Simulation summary

## AgInGeSe$_{4}$ [I-4, tetragonal]
HSE06 with spin-orbit coupling, on the junction's k-mesh results
theoretical energy gap E$_{g}$ of the crystal forming the junction (spin-orbit interaction included): 1.76 eV

## Pd4Cu3Al2 [I4/mmm]
PBEsol results
density ρ: 9.38 g/cc
energy above the convex hull of competing phases: 39 meV atom⁻¹
N(E$_{F}$): 0.31 per eV per atom

## Sc2HfN3 [P-3m1]
the Boltzmann equation for a metal (r²SCAN, scaled by Ziman's formula, with PBEsol's spin-orbit correction) results
ρ$_{ph}$(77 K) from Ziman's formula (r2SCAN, with any SOC correction): 0.77 μΩ cm

## LuCoO3 perovskite [Pnma], gap: G0W0, wavelength: 365, period: 100, width: 30, height: 150
r²SCAN with the gap of G0W0 from r²SCAN, with independent particles results
refractive index n of the film at 365 nm: 2.43
extinction coefficient κ of the film at a wavelength of 365 nm: 0.88

## 2H-tungsten disulfide
HSE06 results
theoretical bandgap energy: 1.55 eV
experiment: band gap 1.4 eV (bulk, indirect)

## Hf2GaN [P63/mmc]
G0W0 from r²SCAN results
inelastic lifetime τ of 2 eV electrons in the G0W0 approximation: 8.6 fs
electron λ$_{inel}$ (2 eV, G₀W₀): 4.0 nm
electron λ$_{inel}$ (5 eV, G₀W₀): 0.8 nm
G0W0 quasiparticle lifetime of holes 2 eV below the Fermi level: 9.3 fs
hole λ$_{inel}$ (2 eV, G₀W₀): 2.8 nm

## CuAlSiO$_{4}$ [R3c, rhombohedral]
r2SCAN results
shear elastic modulus: 27 GPa
Young's modulus: 70 GPa

## Ca5Si7 [P-62m]
vdW-DF-cx results
magnetic moment: 0.00 μB/atom

## SrMgCr(PO$_{4}$)$_{2}$ [P-1, triclinic]
r²SCAN+U results
theoretical bandgap energy: 2.63 eV

## Zr$_{2}$Fe$_{3}$Ge (zirconium iron germanide) [P6$_{3}$/mmc, hexagonal]
r2SCAN results
magnetic moment: 0.76 μB/atom

## tetragonal TlInSe2 [I4/mcm]
r²SCAN+rVV10 results
formation energy from the elements: -0.67 eV per atom

## Rb2TeO4 [P21/c]
G0W0 with the Bethe-Salpeter equation (from r²SCAN) results
theoretical G0W0+BSE optical gap: 3.92 eV
lowest direct exciton energy (G0W0+BSE): 3.92 eV
binding energy E$_{b}$ of the lowest singlet exciton (G₀W₀ bands): 1.16 eV

## Hf2SnC MAX phase [P63/mmc]
r2SCAN results
mean atomic volume: 17.3 A^3/atom

## NaInSe$_{2}$ (sodium indium selenide) [Fd-3m, cubic]
r²SCAN+rVV10 results
remark: without LO-TO splitting
ω$_{max}$(Γ): 202 cm^-1

## Sr$_{2}$BiScO$_{6}$ (strontium bismuth scandium oxide) [P2$_{1}$/c, monoclinic]
r²SCAN+rVV10 results
lattice thermal conductivity along the most conductive direction at room temperature (BTE, r2SCAN): 4.07 W/(m·K)

## popovite (Cu$_{5}$O$_{2}$(AsO$_{4}$)$_{2}$)
r²SCAN+U results
phonon mean free path at 50% cumulative lattice thermal conductivity at room temperature (BTE, r2SCAN+U): 23.5 nm
4-phonon to total scattering rate ratio τ$_{4ph}$⁻¹/τ$_{tot}$⁻¹ for heat-carrying modes (phonon BTE, r2SCAN+U, 300 K): 23.0 %
increase in κ$_{L}$ for isotopically pure versus natural material at room temperature in r2SCAN+U: 0.2 %

## Mg$_{2}$Sn$_{3}$O$_{8}$ (magnesium tin oxide) [P4$_{3}$32, cubic]
r2SCAN results
mean atomic volume: 12.7 A^3/atom

## Pt2GaSb [Pmn21]
r²SCAN+rVV10 results
magnetic moment: 0.00 μB/atom

## AgMg$_{2}$GaTe$_{4}$ (silver magnesium gallium telluride) [Pmn2$_{1}$, orthorhombic]
HSE06 results
theoretical bandgap energy: 2.23 eV

## calcium tantalum oxynitride [Pmc2$_{1}$, orthorhombic]
HSE06 results
magnetic moment: 0.00 μB/atom

## Ca3Ti2O7 [Cmc21]
r2SCAN results
formation energy from the elements: -3.40 eV per atom
experiment: formation enthalpy -3950.5 kJ/mol (298 K)

## ordered Ga$_{0.5}$Al$_{0.5}$P [P-4m2, tetragonal]
Boltzmann equation in r²SCAN results
fractional contribution of intermode tunnelling to κ$_{ph}$ at room temperature from the phonon Boltzmann equation in r2SCAN: 0.10 %
κ$_{L}$,max/κ$_{L}$,min at room temperature (r2SCAN, BTE): 1.32
lowest directional κ$_{L}$ at room temperature (r2SCAN): 43.3 W/(m·K)
average phonon broadening relative to mode frequency at room temperature from the BTE with the r2SCAN functional: 0.44 %
κ$_{l}$,avg (300 K, phonon BTE, r2SCAN): 52.56 W/(m·K)

## barium hydroxide iodide [P6$_{3}$mc, hexagonal]
HSE06+D3 results
mean atomic volume: 25.2 A^3/atom

## Y$_{2}$ZrO$_{5}$ (yttrium zirconium oxide) [Pnma, orthorhombic], temperature: 300
Boltzmann equation in PET-MAD, on a structure that the potential relaxed and DFT didn't results
isotropic average of the lattice thermal conductivity κ$_{l}$ at room temperature from MLP-based BTE calculations: 6.84 W/(m·K)
lattice thermal conductivity along the most conductive direction at room temperature from the Boltzmann transport equation with a machine-learned potential: 8.51 W/(m·K)
Boltzmann-transport lattice thermal conductivity κ$_{l}$ along the poorest-conducting direction at room temperature from a machine-learned force field: 5.32 W/(m·K)
κ$_{L}$ anisotropy (max/min) at room temperature from the phonon BTE with an ML potential: 1.60
mean lattice contribution to the thermal conductivity at room temperature with all elements monoisotopic (Boltzmann equation, machine-learnt potential): 6.86 W/(m·K)
mean ratio of phonon linewidth to phonon frequency at room temperature from the Boltzmann equation with MLIP force constants: 1.98 %

## chalcopyrite MgSnP$_{2}$
a fit to the RPA's screening (on r²SCAN's bands) results
range-separation parameter: 1.17 Å⁻¹

## ordered In$_{1.5}$Ga$_{0.5}$O$_{3}$ [Ia-3, cubic]
HSE06 results
theoretical direct band gap: 2.83 eV
theoretical band gap with SOC: 2.75 eV

## NaPtGe3 [I4mm]
r2SCAN results
density ρ: 7.30 g/cc
energy above the convex hull of competing phases: 50 meV atom⁻¹
cohesion energy: 3.94 eV per atom
N(E$_{F}$): 0.37 per eV per atom

## Cu$_{2}$CdO$_{4}$ (copper cadmium oxide) [I4$_{1}$/a, tetragonal], (110) face
r²SCAN+U+rVV10 results
remark: may be polar
surface energy per unit area: 1.72 J m-2

## Al$_{4}$SnO$_{8}$ (aluminum tin oxide) [C2/m, monoclinic]
Boltzmann equation in r²SCAN results
fractional contribution of intermode tunnelling to κ$_{ph}$ at room temperature from the phonon Boltzmann equation in r2SCAN: 2.18 %
κ$_{L}$,max/κ$_{L}$,min at room temperature (r2SCAN, BTE): 2.21
lowest principal lattice thermal conductivity at room temperature from the phonon Boltzmann equation with r2SCAN force constants: 13.98 W/(m·K)
average phonon broadening relative to mode frequency at room temperature from the BTE with the r2SCAN functional: 0.92 %
κ$_{l}$,avg (300 K, phonon BTE, r2SCAN): 20.92 W/(m·K)
r²SCAN κ$_{l}$,avg at room temperature and grain size d = 20 nm: 7.48 W/(m·K)

## HfNi$_{2}$Si$_{3}$ (hafnium nickel silicide) [I4/mmm, tetragonal]
r2SCAN results
formation energy from the elements: -0.45 eV per atom

## magnesiochromite (magnesium chromite)
r²SCAN+U+rVV10 results
magnetic moment: 0.00 μB/atom

## Sc$_{2}$Hf$_{3}$Ge$_{4}$ (scandium hafnium germanide) [Pnma, orthorhombic], (011) face
r2SCAN results
surface energy per unit area: 1.63 J m-2